DFT results

CsHfCl14 (P1); HSE06; magnitude of the largest Cl magnetic moment within atomic spheres 0.47 μB
Cs3AcU2Te6 (C2/m); r2SCAN+rVV10; U-site μ_spin magnitude (incl. SOC) 2.68 μB; net spin moment with SOC 5.79 μB per formula unit
Y8Sn3AsTe4 (R-3m); r2SCAN+rVV10; volume per atom 29.1 A^3/atom
MgAg2Al (P4/mmm); r2SCAN; EFG tensor eigenvalue Vzz for Mg 0.29 ×10²¹ V/m²; Mg-site field-gradient asymmetry parameter 0.00; absolute value of eQV_zz/h at the magnesium nucleus 1.39 MHz; Mg NQR frequency ν_NQR (highest line) 0.417 MHz; EFG tensor eigenvalue Vzz for Ag -0.04 ×10²¹ V/m²; EFG tensor eigenvalue Vzz for Al -0.43 ×10²¹ V/m²